Computed values

Crystal & Symmetry & System & Method & Result \\
\hline
SrLi2Si2 & I4/mmm & - & GGA-PBE & formation energy from the elements -0.3 eV/atom \\
CoAgCu3 & I4mm & -0.8% biaxial strain in the (001) plane & GGA-PBEsol & calculated band gap 0.0 eV \\